How well do first-principles methods describe AgFeS2 (I-42d)?

Density: calculated: GGA-PBE 4.58 g/cm³; r²SCAN 4.55 g/cm³; r2SCAN+rVV10 4.63 g/cm³ | experiment: 4.53 g/cm³ (chalcopyrite)